SiHfCN in No. 123 was studied in DFT-PBE, where its stiffness matrix element C13 equals 119.6 GPa, its stiffness matrix element C33 equals 447.2 GPa, its stiffness matrix element C44 equals 75.92 GPa, its ν (Hill average) equals 0.260, its longitudinal sound speed in the polycrystalline material equals 6.338 km/s and its shear sound speed (polycrystalline) equals 3.609 km/s.
Within DFT-PBE, Bi2PbSnO6 in R-3 is found to have a stiffness matrix element C13 of 24.10 GPa, a stiffness matrix element C33 of 100.2 GPa, a stiffness matrix element C44 of 30.73 GPa, a ν (Hill average) of 0.278, a longitudinal sound speed in the polycrystalline material of 3.544 km/s and a shear sound speed (polycrystalline) of 1.966 km/s.
Within DFT-PBEsol, PdNi in No. 187 is found to have a stiffness matrix element C13 of 153.8 GPa, a stiffness matrix element C33 of 321.1 GPa, a stiffness matrix element C44 of 52.67 GPa, a largest on-site spin moment of 0.803 μB, a ħω_p (directional average) of 6.041 eV and an intraband plasma energy for polarisation parallel to the basal plane of 6.026 eV.
Ga2Co in No. 123 was studied in DFT-PBE, where its stiffness matrix element C13 equals 86.21 GPa, its stiffness matrix element C33 equals 234.2 GPa, its stiffness matrix element C44 equals 44.97 GPa, its ν (Hill average) equals 0.292, its longitudinal sound speed in the polycrystalline material equals 5.034 km/s and its shear sound speed (polycrystalline) equals 2.727 km/s.
ordered HgTe0.5S0.5 in No. 166 was studied in DFT-PBE, where its stiffness matrix element C13 equals 46.33 GPa, its stiffness matrix element C33 equals 73.66 GPa, its stiffness matrix element C44 equals 13.71 GPa, its ν (Hill average) equals 0.390, its longitudinal sound speed in the polycrystalline material equals 2.809 km/s and its shear sound speed (polycrystalline) equals 1.194 km/s.
Within DFT-PBEsol, TiSnPb2O6 in No. 123 is found to have a stiffness matrix element C13 of 112.6 GPa, a stiffness matrix element C33 of 293.1 GPa and a stiffness matrix element C44 of 87.91 GPa.
Within vdW-DF2, moncheite (platinum ditelluride) (remark: doubtful: it relaxed to a cell whose proportions differ from the given one's by over 8%) is found to have a stiffness matrix element C13 of 20.27 GPa, a stiffness matrix element C33 of 25.42 GPa, a stiffness matrix element C44 of 8.09 GPa, a ν (Hill average) of 0.306, a longitudinal sound speed in the polycrystalline material of 2.566 km/s and a shear sound speed (polycrystalline) of 1.357 km/s.
Within DFT-PBE, ordered Cd0.25Zn0.75S0.5Se0.5 in No. 156 is found to have a stiffness matrix element C13 of 35.21 GPa, a stiffness matrix element C33 of 113.2 GPa and a stiffness matrix element C44 of 20.55 GPa.
Within vdW-DF-cx, PbMgO2 in No. 99 (remark: doubtful: it relaxed to a cell whose proportions differ from the given one's by over 8%) is found to have a stiffness matrix element C13 of 16.65 GPa, a stiffness matrix element C33 of 19.00 GPa, a stiffness matrix element C44 of 6.32 GPa and a ν (Hill average) of 0.300.
ordered Cd0.25Zn0.75Se0.25Te0.75 in No. 156 was studied in DFT-r2SCAN, where its stiffness matrix element C13 equals 28.84 GPa, its stiffness matrix element C33 equals 98.75 GPa, its stiffness matrix element C44 equals 17.70 GPa, its ν (Hill average) equals 0.310, its longitudinal sound speed in the polycrystalline material equals 3.712 km/s and its shear sound speed (polycrystalline) equals 1.948 km/s.
Within DFT-PBEsol, CaMgBiF in P4/nmm is found to have a stiffness matrix element C13 of 31.12 GPa, a stiffness matrix element C33 of 66.45 GPa, a stiffness matrix element C44 of 21.26 GPa, a ν (Hill average) of 0.289, a longitudinal sound speed in the polycrystalline material of 3.690 km/s and a shear sound speed (polycrystalline) of 2.009 km/s.
W2Mo2S7Te in P3m1 was studied in GFN1-xTB (tight binding), where its stiffness matrix element C13 equals 16.37 GPa, its stiffness matrix element C33 equals 103.4 GPa, its stiffness matrix element C44 equals 12.37 GPa and its ν (Hill average) equals 0.261.
Within DFT-PBE, GaIn2ScO6 in No. 146 is found to have a stiffness matrix element C13 of 103.8 GPa, a stiffness matrix element C33 of 230.2 GPa, a stiffness matrix element C44 of 60.81 GPa, a ν (Hill average) of 0.321, a longitudinal sound speed in the polycrystalline material of 6.460 km/s and a shear sound speed (polycrystalline) of 3.316 km/s.
Within GFN1-xTB (tight binding), GeSi11 in No. 156 is found to have a stiffness matrix element C13 of 45.55 GPa, a stiffness matrix element C33 of 158.2 GPa, a stiffness matrix element C44 of 40.37 GPa, a ν (Hill average) of 0.270, an empirical Vickers hardness estimate of 6.820 GPa and a longitudinal sound speed in the polycrystalline material of 7.751 km/s.
Al2SeS in R3m was studied in PBEsol+D3(BJ), where its stiffness matrix element C13 equals 14.16 GPa, its stiffness matrix element C33 equals 48.90 GPa, its stiffness matrix element C44 equals 12.75 GPa and its ν (Hill average) equals 0.249.
Mg4PI5 in No. 189 was studied in DFT-PBE, where its stiffness matrix element C13 equals 11.49 GPa, its stiffness matrix element C33 equals 45.87 GPa, its stiffness matrix element C44 equals 13.47 GPa and its ν (Hill average) equals 0.340.
ordered Nb0.5Ta0.5C in No. 123 was studied in PW91, where its stiffness matrix element C13 equals 106.7 GPa, its stiffness matrix element C33 equals 753.6 GPa and its stiffness matrix element C44 equals 187.4 GPa.
Within DFT-PBEsol, Al3PAs2 in P3m1 is found to have a stiffness matrix element C13 of 40.75 GPa, a stiffness matrix element C33 of 149.1 GPa, a stiffness matrix element C44 of 36.47 GPa, a ν (Hill average) of 0.271, an empirical Vickers hardness estimate of 6.261 GPa and a longitudinal sound speed in the polycrystalline material of 6.346 km/s.
Within DFT-PBEsol, ordered GaP0.5As0.5 in No. 115 is found to have a stiffness matrix element C13 of 54.48 GPa, a stiffness matrix element C33 of 121.7 GPa, a stiffness matrix element C44 of 60.74 GPa, a ν (Hill average) of 0.242, an empirical Vickers hardness estimate of 7.253 GPa and a longitudinal sound speed in the polycrystalline material of 5.435 km/s.
Cd2AsH in No. 123 was studied in DFT-r2SCAN, where its stiffness matrix element C13 equals 44.27 GPa, its stiffness matrix element C33 equals 110.5 GPa, its stiffness matrix element C44 equals 13.23 GPa and its ν (Hill average) equals 0.417.
Mg2HgSeTe2 in No. 119 was studied in DFT-PBE, where its stiffness matrix element C13 equals 31.65 GPa, its stiffness matrix element C33 equals 42.88 GPa, its stiffness matrix element C44 equals 19.34 GPa, its ν (Hill average) equals 0.336, its longitudinal sound speed in the polycrystalline material equals 3.340 km/s and its shear sound speed (polycrystalline) equals 1.659 km/s.
Within PBE+U, SrCeO3 (strontium cerium oxide) in No. 156 is found to have a stiffness matrix element C13 of 63.83 GPa, a stiffness matrix element C33 of 122.1 GPa, a stiffness matrix element C44 of 49.95 GPa, a ν (Hill average) of 0.379, a longitudinal sound speed in the polycrystalline material of 4.896 km/s and a shear sound speed (polycrystalline) of 2.165 km/s.
Within DFT (LDA), Sc2Ge2Se5 in No. 164 is found to have a stiffness matrix element C13 of 21.51 GPa, a stiffness matrix element C33 of 62.56 GPa and a stiffness matrix element C44 of 15.58 GPa.
ordered InSe0.5S0.5 in No. 164 was studied in DFT (LDA), where its stiffness matrix element C13 equals 15.38 GPa, its stiffness matrix element C33 equals 40.31 GPa, its stiffness matrix element C44 equals 9.56 GPa and its ν (Hill average) equals 0.283.